First-principles data

With DFT (r2SCAN), we obtain for orthorhombic Ge1 Lu1 Pd1 (space group Imm2, orthorhombic) a shear modulus of 50.2 GPa, a Young's modulus of 132 GPa, a Poisson ratio of 0.32, a density of 10.6 g/cm³, a hydrostatic bulk modulus of 118 GPa and a universal anisotropy index of 0.28.